Pt2KS3 (R-3m, rhombohedral) was studied in Meep, on r2SCAN with the gap of HSE06, where its wire-grid polarisation extinction ratio for 193 nm light equals 38.3 dB and its wire-grid transmittance T at λ = 193 nm equals 29 %.

The (10-12) surface of AgHg3 (P-6m2) was studied in r²SCAN (remark: perhaps lowered by a distortion), where its specific surface energy equals 0.31 J/m².

ScLaSiO (P4/nmm, tetragonal) was studied in r²SCAN, where its B0 equals 64 GPa.

WO3 (P21/c) was studied in r²SCAN, where its shear modulus equals 48 GPa and its Young modulus equals 108 GPa.

Within GGA-PBEsol, TcCeBa2O6 (Fm-3m, cubic) is found to have a heat of formation of -2.71 eV per atom.

Within r2SCAN+rVV10, PtTe (R-3m, rhombohedral) is found to have a B0 of 68 GPa.

Within r²SCAN, OsYb2H6 (Fm-3m, cubic) is found to have a shear modulus of 45 GPa and a Young modulus of 111 GPa.

BeBr2 (P42/nmc, tetragonal) (temperature: 300) was studied in Boltzmann equation in r2SCAN+rVV10, where its average lattice thermal conductivity at 300 K from the Boltzmann transport equation with r2SCAN equals 11.50 W/(m K), its lattice thermal conductivity along the least conductive direction at 300 K (BTE, r2SCAN) equals 0.82 W/(m K), its maximum-to-minimum directional phonon thermal conductivity ratio at 300 K from vdW-corrected r²SCAN equals 20.5, its average frequency-normalised phonon broadening at 300 K from r2SCAN including dispersion interactions equals 1.0 % and its relative coherence contribution to the lattice thermal conductivity at 300 K (BTE, r2SCAN) equals 1.00 %.

InCuTeS (I212121, orthorhombic) was studied in HSE, where its theoretical minimum direct band gap equals 0.81 eV.

W2NdPrN6 (R3, rhombohedral) was studied in r2SCANh (remark: 4f levels left out), where its theoretical minimum direct band gap equals 2.46 eV and its theoretical SOC-corrected band gap equals 2.06 eV.

CsI2Cl5 (P-1, triclinic) was studied in r2SCAN+rVV10, where its magnetic moment equals 0.00 μB/atom.

Within HSE, In2Cs3As3 (C2/m, monoclinic) (temperature: 300) is found to have a phonon thermal conductivity in the direction of highest conductivity at 300 K from HSE06 Boltzmann transport calculations of 0.44 W/(m K), a HSE06-BTE average κ_lat at 300 K with no isotope scattering of 0.27 W/(m K), a fractional four-phonon scattering rate Γ4/Γ_tot of heat-carrying phonons at 300 K from the HSE06 Boltzmann transport equation (BTE) of 17.0 %, a thermal-conductivity-weighted median phonon mean free path at 300 K from HSE06 BTE calculations of 2.6 nm, a phonon thermal conductivity along a at 300 K from the BTE with HSE06 force constants of 0.16 W/(m K) and a b-axis lattice thermal conductivity at 300 K (HSE06, phonon BTE) of 0.44 W/(m K).

InBiLi2S4 (P2/c, monoclinic) was studied in r²SCAN (remark: without LO-TO splitting), where its highest-frequency Γ mode without LO–TO splitting equals 315 cm^-1.

Within r2SCAN+U, MoLu2O6 (P2/c, monoclinic) (temperature: 300) is found to have a largest principal value of the r2SCAN+U BTE lattice thermal conductivity tensor at 300 K of 5.21 W/(m K), an average lattice thermal conductivity of the isotopically pure crystal at 300 K (BTE, r2SCAN+U) of 4.37 W/(m K), a 4-phonon to total scattering rate ratio τ_4ph⁻¹/τ_tot⁻¹ for heat-carrying modes (phonon BTE, r2SCAN+U, 300 K) of 4.7 %, a phonon mean free path at 50% cumulative lattice thermal conductivity at 300 K (BTE, r2SCAN+U) of 42.7 nm, a lattice thermal conductivity along the a axis at 300 K from the Boltzmann transport equation with r2SCAN+U of 3.79 W/(m K) and a b-axis lattice thermal conductivity κl at T = 300 K from Boltzmann transport theory at the r²SCAN+U level of 5.21 W/(m K).

Within HSE06+D3, CaBi2O4 (R-3m) is found to have a volume of 17.7 A^3/atom.

Within HSE, Sc2TiO5 (Cmc21) is found to have a phonon thermal conductivity along a at 300 K from the BTE with HSE06 force constants of 9.94 W/(m K), a b-axis lattice thermal conductivity at 300 K (HSE06, phonon BTE) of 8.00 W/(m K), a c-axis lattice thermal conductivity at 300 K from the Boltzmann transport equation with HSE06 of 9.61 W/(m K), a thermal-conductivity-weighted median phonon mean free path at 300 K from HSE06 BTE calculations of 50.0 nm, a HSE06-BTE average κ_lat at 300 K with no isotope scattering of 9.19 W/(m K) and a fractional four-phonon scattering rate Γ4/Γ_tot of heat-carrying phonons at 300 K from the HSE06 Boltzmann transport equation (BTE) of 7.0 %.

Within strained cells' levels (r2SCAN, without spin-orbit coupling), Cu3CsO2 (P-3m1, trigonal) (temperature: 900, bands: hse06, carriers: electrons, doping: 19) is found to have a deformation potential constant E1 for electrons of 1.4 eV.

cubic CeO2 was studied in HSE, where its theoretical band-gap energy equals 3.63 eV. Experiment gives it a band gap of 3.2 eV (bulk).

Within HSEsol, MgSr2As2 (Cmc21, orthorhombic) (remark: without LO-TO splitting) is found to have a highest-frequency Γ mode without LO–TO splitting of 289 cm^-1.

Within r²SCAN, AlNi2Li (I4/mmm, tetragonal) is found to have a density of 5.65 g/cm³, an energy above the convex hull of competing phases of 22 meV atom⁻¹, an E_coh per atom of 3.97 eV per atom and a total DOS at the Fermi energy of 0.34 per eV per atom.

The (101) face of HfCuTlS3 (Pnma, orthorhombic) was studied in r²SCAN, where its specific surface energy equals 0.33 J/m².

Within HSE, Cu2LaKB2Se6 (P-3, trigonal) is found to have a volume of 28.3 A^3/atom.

Ga2In7CdON9 (P1, triclinic) was studied in r²SCAN, where its volume equals 14.7 A^3/atom.

Within r²SCAN, double perovskite NbScCa2O6 is found to have a theoretical band-gap energy of 3.84 eV.

Within r²SCAN, TaHf2O2N3 (Cmcm, orthorhombic) is found to have a magnetic moment of 0.00 μB/atom.

Within r²SCAN, W2CuN3 (P-3m1, trigonal) is found to have a volume of 10.7 A^3/atom.

Within r²SCAN, HgMg2 (P6222, hexagonal) is found to have a hyperbolic window width ΔE of 0.00 eV, a CIELAB chroma C*ab of 1, a L* of 94, an a* (redness/greenness) of 0.00, a yellowness (b*) of 1 and a minimum ħω_p over polarizations of 4.98 eV.

TmHO (R-3m, rhombohedral) was studied in HSE (remark: 4f levels left out), where its theoretical band-gap energy equals 4.09 eV.

Within HSE, AuGaTe2 (Ibam) is found to have a heat of formation of -0.34 eV per atom.

The (10-17) face of ErBO3 (R-3c, rhombohedral) was studied in r²SCAN (remark: perhaps lowered by a distortion), where its specific surface energy equals 1.10 J/m².

Al4FeMo2B2 (Pmmn, orthorhombic) was studied in r²SCAN, where its volume equals 12.0 A^3/atom.

Within r2SCAN0, LuCl3 (R-3c, rhombohedral) is found to have a magnetic moment of 0.00 μB/atom.